DFT results

Calculations on rutile TiO₂ with 2 Al_Ti and 1 V_O per 8-f.u. cell (lowest-energy configuration found, (101) film coherently strained to MoO₂, space group P1) with LDA (remark: not checked against measurements; the film keeps a shear from its dopants' order) yield an in-plane strain imposed via the basal lattice parameter (positive = tensile) of 6.89 % and an in-plane strain εc imposed through lattice constant c (tensile > 0) of -5.78 %.